Calculated properties

r²SCAN gives an extra V atom in amorphous Ta4N5 (relaxed from the largest voids, mean over sites) (remark: this method missed its lab check; a learned potential made the glass; the electronic state varies in some hops; the glass settled further at some sites; single hops understate the barrier to diffusion) a lowest single-hop migration barrier of 1.21 eV and a transition-state solution energy for the easiest hop, relative to bulk vanadium of 0.84 eV.

LC-ωPBE-D3(BJ)/SMD//B3LYP-D4 gives the aqueous cleavage of the Si-Si bond of SiH(OSiH3)2-SiH3 (a cluster model of silicon's native oxide) by OH⁻ (3 further explicit waters, etchant at 1 mol/L, associative path) (remark: this method missed its lab check; the change with temperature is unreliable; rough, as its top isn't a saddle) a base-10 logarithm of the per-bond Eyring rate in s⁻¹ at 80 °C and an etchant concentration of 1 mol L⁻¹ of 4.8.

ωB97M-V//ωB97X-D3(BJ) predicts that the gas-phase ion-pair formation e⁻ + SnCl2(NHMe2) → SnCl2⁻ + HNMe2⁺ + e⁻ (remark: not checked against measurements) has a thermochemical threshold at 0 K of 7.75 eV.

ωB97M-V//ωB97X-D3(BJ) predicts that the gas-phase dissociation RhCp(PMe3) → Rh(PMe3) + Cp (remark: not checked against measurements; a ground state's spin is unsure) has a D_0 of 2.90 eV.

LDA gives rock salt ZnO (cell relaxed to zero stress) a lattice parameter a of 4.212 Å.

r2SCAN+rVV10 gives butyl(dimethylamino)dimethylsilane adsorbed on a-Al2O3 (7.2 OH/nm²) (lateral cell area: 2.22 nm²) (remark: one patch of a glass that a learned potential made; the slab has a lower form) a minimum N(molecule)–Al(surface) distance of 2.11 Å, a maximum Si-N bond elongation upon adsorption of 6 % and a Bader net charge of the adsorbate of 0.03 e.

binary-encounter-Bethe (BEB) theory on Hartree-Fock orbitals with an ωB97M-V threshold predicts that gaseous ZnMe(OiPr) (name: isopropoxo(methyl)zinc) (remark: not checked against measurements) has an electron-impact total ionization cross section (TICS) at 10 eV of 0.104 Å², an electron-impact total ionization cross section (TICS) at 12 eV of 0.501 Å², an electron-impact total ionization cross section (TICS) at 15 eV of 1.63 Å², an electron-impact total ionization cross section (TICS) at 20 eV of 4.77 Å², an electron-impact total ionization cross section (TICS) at 30 eV of 9.53 Å² and an electron-impact total ionization cross section (TICS) at 50 eV of 13.8 Å².

optB88-vdW//rev-vdW-DF2 gives CHCHCHCHCHO(a) → CHCHCHCHCO(a) + H(a) on the Co(0001) facet (remark: the same calculation in rev-vdW-DF2 missed its lab check) an activation energy from the adsorbed reactant of 0.32 eV.

HSE gives a complex of an interstitial F atom and P incorporated on the N sublattice in gallium nitride (charge 0, spin 1/2, about Cs symmetry, nucleus: P with 1 F at 2.07 Å and 4 Ga at 2.25 to 2.35 Å, part of the defect and with the most spin) (remark: this charge is never the stable one) a ∫(ρ↑ − ρ↓) dV over the atom's Voronoi cell of 0.403 electrons, a PAW-sphere s spin population of the atom of 0.013 electrons, a PAW-sphere p spin population of the atom of 0.253 electrons and a d contribution to the site's PAW-sphere spin magnetisation of 0.017 electrons.

r2SCAN on r2SCAN+rVV10 geometries gives a surface Si atom (bonded to 3 Co and 2 Si, and to Cl and Mo of the adsorbate; 0.1 Å above the adsorbate-free surface's top heavy atom) beside intact adsorbed MoO2Cl2 on (111)-oriented CoSi2 with a bare surface ending in the atomic planes Si, Co, Si (adsorbed at a surface density of 0.91 × 10¹⁴ per cm²) (remark: partly dissociated, with a bond stretched by over 18%) a Bader charge on Si in the ground state of 0.85 e and a q_Bader(Si) with the core hole (hole charge included) of 0.00 e.

ωB97M(2)//PBE0-D3(BJ) predicts that the gas-phase reaction Ga(dmamp)3 → Ga(dmamp)2 + dmamp (dmamp: 1-dimethylamino-2-methyl-2-propoxo) (remark: not checked against measurements) has a ΔH_diss(298 K) of the bond of 403.5 kJ/mol.

r2SCAN ΔSCF on r2SCAN+rVV10 geometries predicts that a Hf atom (in Cl3HfOZn; bonded to O and 3 Cl) of the adsorbed product of the step Zn-O-H* + HfCl4 → Zn-O-HfCl3* + HCl (earlier: ZnMe2 binds at O-H and loses Me as CH4, then H2O replaces the grafted group's Me with OH, releasing CH4) on OH-terminated α-cristobalite SiO2(101) bearing 4.9 single Si–OH groups per square nanometer (adsorbed at a surface density of 0.61 × 10¹⁴ per cm²) (remark: not checked against measurements; the product may have lower forms; less sure for a transition metal in a compound) has a ΔBE(Hf 4f7/2) vs. gas-phase HfCl4 (reference Hf bonded to 4 Cl) of -1.47 eV, an initial-state term of ΔE_B(Hf 4f7/2) relative to Hf attached to 4 Cl in HfCl4 gas of -0.94 eV and a Hf 4f7/2 final-state shift (screening part only) vs. Hf bonded to 4 Cl in HfCl4(g) of -0.53 eV.